formula, symmetry, theory, result
(10-10)-oriented AlZr3N2 surface, P63/mmc, the study of adsorption in HSE06 (starting from r²SCAN's structures), ΔE_ads(CO) at the HSE06 level -1.721 eV
LuAg4, I4/m, DFT-r2SCAN, density ρ 10.82 g/cm³; energy above the lowest-energy combination of other phases -15 meV/atom; cohesive energy 3.36 eV/atom; density of states at the Fermi level 0.32 per eV per atom